Computed values

We ran r²SCAN+rVV10 on a 6-atom Co cluster on bare Si(100), with buckled dimers (p(2×2)) (unreacted with the surface) (remark: this method missed its lab check; an atom lies within the surface; a larger cell may hold a lower, longer shape; rests on an intact structure that is metastable against reacting with the surface; its magnetic state differs between methods; the flat form isn't level) and found that its energy of the heaped or upright form less the flat-lying form is -0.21 eV. When a 4-atom W cluster on bare AlN(10-10) (unreacted with the surface) is calculated with rev-vdW-DF2 (remark: the same calculation in r2SCAN+rVV10 missed its lab check), the energy of the heaped or upright form less the flat-lying form is 0.34 eV. We ran PBEsol on a 5-atom Cu cluster on bare bixbyite In2O3(111) (unreacted with the surface) (remark: the same calculation in r2SCAN+rVV10 missed its lab check) and found that its energy of the heaped or upright form less the flat-lying form is -0.13 eV. When Ni_4 cluster on the clean α-Al$_2$O$_3$(0001) surface (unreacted with the surface) is calculated with rev-vdW-DF2 (remark: the same calculation in r2SCAN+rVV10 missed its lab check; the flat form isn't level), the energy of the heaped or upright form less the flat-lying form is 0.27 eV. When Mn_2 cluster supported on a MoS$_2$ monolayer (unreacted with the surface) is calculated with r²SCAN+rVV10 (remark: this method missed its lab check; rests on an intact structure that is metastable against reacting with the surface), the energy of the heaped or upright form less the flat-lying form is 0.57 eV. We ran r²SCAN+rVV10 on a 2-atom Au cluster on Mo(110) (unreacted with the surface) (remark: this method missed its lab check; the heaped form may be barely stable, or a saddle) and found that its energy of the heaped or upright form less the flat-lying form is 2.16 eV. When an Ir cluster (n = 4) deposited on α-cristobalite SiO$_2$(101) with 4.9 Q³ (single) silanols per nm² (unreacted with the surface) is calculated with HSE06+D3(BJ)//r²SCAN+rVV10 (remark: the same calculation in r2SCAN+rVV10 missed its lab check; may include a change of the surface itself; rests on an intact structure that is metastable against reacting with the surface; the flat form isn't level), the energy of the heaped or upright form less the flat-lying form is -0.22 eV. We ran r²SCAN+rVV10 on a 6-atom molybdenum nucleus on clean WC(0001) (W-terminated) (unreacted with the surface) (remark: this method missed its lab check; a larger cell may hold a lower, longer shape) and found that its energy of the heaped or upright form less the flat-lying form is 0.75 eV. When a 6-atom Au cluster on bare wurtzite ZnO(10-10) (unreacted with the surface) is calculated with rev-vdW-DF2 (remark: the same calculation in r2SCAN+rVV10 missed its lab check; a larger cell may hold a lower, longer shape), the energy of the heaped or upright form less the flat-lying form is -0.12 eV. When Pt_4 on clean monoclinic HfO$_2$($\bar{1}$11) (unreacted with the surface) is calculated with rev-vdW-DF2 (remark: the same calculation in r2SCAN+rVV10 missed its lab check), the energy of the heaped or upright form less the flat-lying form is -0.70 eV. We ran PBEsol on 6-atom Ti cluster on the Ta(110) surface (unreacted with the surface) (remark: the same calculation in r2SCAN+rVV10 missed its lab check) and found that its energy of the heaped or upright form less the flat-lying form is 1.47 eV. When a cluster of 3 Sn atoms on the bare GaN(10$\bar{1}$0) surface (unreacted with the surface) is calculated with rev-vdW-DF2 (remark: the same calculation in r2SCAN+rVV10 missed its lab check), the energy of the heaped or upright form less the flat-lying form is 1.37 eV. When Al_3 on TiN(111):NH, with NH in all sites of the next N layer (unreacted with the surface) is calculated with r²SCAN+rVV10 (remark: this method missed its lab check; an idealized termination), the energy of the heaped or upright form less the flat-lying form is 0.17 eV. When 6-atom W cluster on the Cu(100) surface (unreacted with the surface) is calculated with RPBE (remark: the same calculation in r2SCAN+rVV10 missed its lab check; rests on an intact structure that is metastable against reacting with the surface), the energy of the heaped or upright form less the flat-lying form is -0.25 eV. When a 6-atom Mo cluster on bare CoSi2(111), ending in a Si-Co-Si trilayer (unreacted with the surface) is calculated with r²SCAN+rVV10 (remark: this method missed its lab check; a larger cell may hold a lower, longer shape; the flat form isn't level), the energy of the heaped or upright form less the flat-lying form is 0.08 eV. When a 4-atom Ir cluster on bare rutile TiO2(110) (unreacted with the surface) is calculated with r²SCAN+rVV10 (remark: this method missed its lab check; depends on the slab's thickness), the energy of the heaped or upright form less the flat-lying form is 0.26 eV.